DFT results

r²SCAN on HSE06 geometries gives the C_i defect in AlN (charge +3, spin 1/2, about C3v symmetry, nucleus: Al with 4 N at 1.87 to 1.92 Å, 3.94 Å from the atom with the most spin, mean of 3 alike) (remark: this charge is never the stable one; a lower, rearranged state exists) an aluminum-27 nuclear quadrupole coupling eQV_zz/h of 3.90 MHz and a spin density integrated over the atom's Voronoi cell of 0.002 electrons.
r²SCAN-D4//ωB97X-D3(BJ) gives the gas-phase dissociative ionization e⁻ + Hf(CH2tBu)Cl3 → Hf(CH2tBu)Cl2 + Cl⁺ + 2 e⁻ (remark: not checked against measurements) a 0 K thermochemical limit for the reaction of 18.42 eV.
ωB97X-D3(BJ) gives gaseous GeMe3(NMe2)⁺ (doublet, cation of: (dimethylamino)trimethylgermane) a ZPVE of 5.229 eV.
r²SCAN+rVV10 predicts that single-atom Cd on a free-standing graphene monolayer with a 4-atom vacancy (central C + 3 first neighbours) (remark: this method missed its lab check) has a −ΔE_ads at the most stable site, relative to the free atom of 0.20 eV, an energy change on moving one Cd atom from the bulk to its most stable site of 1.13 eV and an energy at the global minimum site vs. adatom on the pristine sheet of -0.03 eV.
DFT (r2SCAN) gives the N_O defect in a-In-Ga-Zn-O with a cation ratio of In:Ga:Zn = 2:1:1 (on a threefold-coordinated O site with In neighbors at 2.02, 2.06 and 2.12 Å in the pristine host) (remark: a learned potential made the glass; not checked against measurements, and a related check on crystals missed; a single hole may be bound too weakly; one site in one model) a (+/0) defect level below the bottom of the conduction band of 0.20 eV, a (0/-) defect level below the bottom of the conduction band of 0.38 eV, a (+/0) defect level above the top of the valence band of 0.84 eV and a (0/-) defect level above the top of the valence band of 0.66 eV.
DD-RSH-CAM gives interstitial N in HfZrO4 (Cmmm) a distance between N and its nearest neighbor O in the +3 charge state of 1.23 Å, a distance between N and its nearest neighbor O in the +2 charge state of 1.34 Å, a distance between N and its nearest neighbor O in the +1 charge state of 1.24 Å, a distance between N and its nearest neighbor O in the 0 charge state of 1.34 Å, a distance between N and its nearest neighbor O in the -1 charge state of 1.47 Å and a distance between N and its nearest neighbor Hf in the -3 charge state of 2.13 Å.
rev-vdW-DF2 predicts that MoBr(ad) + H(ad) → Mo(ad) + HBr(ad) on Mo(110) (remark: this method puts whole depositions too far uphill) has a surface reaction energy ΔE, each adsorbate in its own cell of 2.25 eV.
scalar-relativistic ωB97M-V predicts that the rubidium–lanthanum neutral-atom pair in isolation (lowest state found, E(AB) − E(A) − E(B)) (remark: not checked against measurements) has a pair potential V(r) at r = 0.35 Å of 8102.5 eV, a pair potential V(r) at r = 0.4 Å of 5536.5 eV, a pair potential V(r) at r = 0.45 Å of 3946.2 eV, a pair potential V(r) at r = 0.5 Å of 2918.3 eV, a pair potential V(r) at r = 0.6 Å of 1693.0 eV and a pair potential V(r) at r = 0.7 Å of 997.3 eV.
DFT (r2SCAN) predicts that an In atom (bonded to 6 O; 2.67 Å from the defect) at interstitial H (charge -1; as a hydroxyl; nearest metals Zn at 2.6 Å, In at 2.7 Å, In at 2.7 Å, In at 2.7 Å and In at 2.9 Å) in amorphous InGaZnO4 (cooled at 270 K/ps) (remark: not checked against measurements; a learned potential made the glass; it may ionize in a larger cell; metals trap two of the electrons, and in HSE06 such forms are almost never as stable as charge +1; without the cell's charged background, about 0.2 eV higher per unit of positive charge; with the core hole its sign may differ) has an initial-state contribution to the In 1s binding energy shift from the average over In atoms in the defect-free film of 0.30 eV and an initial-state In 1s core-level binding energy shift relative to the same atom in the defect-free structure of 0.58 eV.
RPBE predicts that the Mo_Ag defect in Ag (remark: the same calculation in PBEsol missed its lab check) has a one third of the trace of the isotropic elastic dipole tensor, Tr(P)/3 (positive if the defect expands the lattice) of -0.2 eV.
rev-vdW-DF2 on r²SCAN+rVV10 geometries predicts that the reaction Si-H + HBr → Si-Br + H2 of one molecule with one Si-H bond in amorphous SiN:H containing 20 at.% hydrogen (modeled as Si44N62H26) (site-averaged over 3 representative bonds) (remark: the same calculation in r2SCAN+rVV10 missed its lab check on reaction energies; the glass is a bond-switching model; many such bonds gave no path) has a ΔE_rxn (vs. free molecule + empty glass, by-product removed to the gas phase, negative = favourable) of 0.03 eV.
RPBE on rescaled rev-vdW-DF2 geometries gives titanium incorporated at one Si lattice site 2.7 Å beneath the IrSi(011) surface (Si-terminated) (c > a > b cell setting) (remark: the same calculation in rev-vdW-DF2 missed its lab check on pure metals; reference state: a whole plane shifted sideways, so it may depend on the slab's size) a segregation energy E_seg with respect to the same type of site at a depth of 4.5 Å (negative if this site is favoured) of -0.42 eV.
hybrid DFT (HSE06) predicts that an O vacancy with added F near the interface of amorphous SiO2 on amorphous InGaZnO4 (3.3 Å into the amorphous InGaZnO4 from interface 1) (remark: one site in one model; includes a wider rearrangement of the stack; a lower structure may be missing; not checked against measurements) has a binding energy with respect to atomic F (positive = exothermic binding) at E_F = E_V of amorphous InGaZnO4 of 2.08 eV, a binding energy E_b referenced to an isolated F atom, positive for a bound state, for the Fermi level at the middle of the amorphous InGaZnO4 band gap of 3.39 eV and an E_b(F) at E_F = E_C of a-InGaZnO4 (vs. free F atom, E_b > 0 means bound) of 4.70 eV.
DFT (r2SCAN) gives the Va_C–Ge_C center in C (No. 227) (overall spin moment 2 μB when the defect charge is 0, 1 μB when it is -1) a configuration coordinate displacement ΔQ for the 0/-1 transition of 0.17 amu^½ Å and a max. atomic displacement, 0/-1 of 0.02 Å.
PW6B95-D3(BJ)//ωB97X-D3(BJ) gives the complex of IrClF5 with Al(CH3)2F formed when IrF6 and Al(CH3)2Cl exchange ligands in the gas phase (spin quartet) (remark: not checked against measurements; strong spin-orbit coupling is left out) a H − H(separated reactants) at 298 K of -295.5 kJ mol⁻¹.
optB88-vdW//r²SCAN+rVV10 gives (cyclopentadienyl)tris(dimethylamido)hafnium adsorbed on a full inhibitor layer of 2,2,6,6-tetramethyl-3,5-heptanedione (enol) (bound by Hthd + NH2* → C11H19O2* + NH3; 1.7 per nm²) on NH2/NH-terminated amorphous Si3N4 (4.3 NH2/nm², 4.3 NH/nm²) (1.16 nm² supercell) (remark: not checked against measurements; one patch of a glass that a learned potential made; the slab has a lower form) an adsorption energy of the intact molecule, negative when bound of -1.02 eV.